Calculated properties

(1 0 0)-oriented Cu3Ge5P6 surface in #217 / r²SCAN+rVV10 / E_surf: 1.18 J/m2
(0 1 0)-oriented TlCu3In6SiTe13 surface in #1 / DFT (r2SCAN) / E_surf: 0.32 J/m2
VW in Cmmm, (111) surface / DFT-PBEsol / E_surf: 3.51 J/m2
(1 0 2)-oriented LiBiSe2 surface in #141 / r²SCAN+rVV10 / E_surf: 0.43 J/m2
(1 1 1)-oriented WRuP surface in #62 / DFT (r2SCAN) / E_surf: 2.19 J/m2
(1 1 0)-oriented Li3Pd surface in #225 / DFT (r2SCAN) / E_surf: 0.70 J/m2
(3 1 0)-oriented BaMnAlF7 surface in #15 / r²SCAN+U / E_surf: 0.45 J/m2
(01-12)-oriented CaMg3Cu20CdZn15 surface in #160 / DFT (r2SCAN) / E_surf: 1.17 J/m2
(0 1 1)-oriented Ti4O5N2 surface in #2 / DFT (r2SCAN) / E_surf: 1.08 J/m2
(1 0 3)-oriented Pt10Zn7Ga3 surface in #25 / DFT (r2SCAN) / E_surf: 1.36 J/m2
ramsdellite TiO2 in Pnma, (101) surface / DFT (r2SCAN) / E_surf: 0.66 J/m2; vs measured: TiO2 (rutile, P42/mnm): mean surface energy 2.2 J/m² (calorimetry)
(1 2 3)-oriented GdAu3O6 surface in #88 / DFT (r2SCAN) (remark: may be polar) / E_surf: 1.16 J/m2
(1 1 0)-oriented ordered Cd0.5Zn0.5As2 surface in #14 / DFT (r2SCAN) / E_surf: 0.40 J/m2
(1 0 1)-oriented Cs8O surface in #87 / DFT (r2SCAN) / E_surf: 0.01 J/m2
TiTc2Se in P4/nmm, (001) surface / DFT (r2SCAN) / E_surf: 0.07 J/m2
(01-12)-oriented Cs6BeBi2Te surface in #166 / r²SCAN+rVV10 / E_surf: 0.19 J/m2